Computed values

* Hf4C3 (No. 166), (11-20) surface, 4.9 Å film: r2SCAN+SOC (remark: doubtful: it includes the strain energy of another functional's geometry) surface energy 3.2 J/m2